Simulation summary

Calculations on Zr5VNb6 [Imm2] with PBEsol yield an E_form of 0.10 eV/atom.

With optPBE-vdW, we obtain for Fr2MoAgBr6 [Fm-3m] an E_form of -1.28 eV/atom.

Calculations on La4RuIr [Cmmm] with mBEEF (remark: doubtful: it includes the strain energy of another functional's geometry) yield an E_form of -0.52 eV/atom.

With r2SCAN+rVV10, we obtain for Y2AlInO6 [P21/c] an E_form of -3.28 eV/atom.

With MACE-MPA-0 (machine-learned potential), we obtain for Mg2Cu3Bi [R-3m] an E_form of 0.00 eV/atom.

With r2SCAN, we obtain for BiNbO4 [Pbcn] an E_form of -2.28 eV/atom.

With HSE06, we obtain for Au2SiSe3 [Cc] an E_form of -0.22 eV/atom.

Calculations on Zr3Te4 [R-3m] with HSE06 (remark: doubtful: it includes the strain energy of another functional's geometry) yield an E_form of -0.80 eV/atom.

Calculations on Cs6OTe2 [Fm-3m] with MACE-MPA-0 (machine-learned potential) yield an E_form of -1.04 eV/atom.

Calculations on Y4AuZn [P4/mmm] with WC yield an E_form of -0.38 eV/atom.

Calculations on SrAg2GaAl [Imm2] with PBEsol yield an E_form of -0.29 eV/atom.

With LDA, we obtain for BaRuNiGe2 [I-4m2] an E_form of -0.50 eV/atom.